Simulation summary

When Cd (P63/mmc) is measured, the bulk modulus is 46 GPa (hcp, isothermal). hcp cadmium (#194) was studied in PBEsol, where its bulk modulus equals 59 GPa.